Computed values

crystal  space group  system  method  result
CoPt2NiSi4  Pm  -  DFT (PBEsol)  average volume per atom 13.2 A^3/atom
MgZn2S3  No. 156  -  MACE-MPA-0+D3(BJ) (machine-learned potential)  heat of formation -1.07 eV/atom
ordered W0.5Mo0.5SSe  No. 187  -1% uniaxial strain along [1-100]  PET-OMat-S+D3(BJ) (machine-learned potential)  average volume per atom 18.5 A^3/atom
Ba2Ca2Fe2Al3  No. 194  -  DFT (PBE)  heat of formation 0.08 eV/atom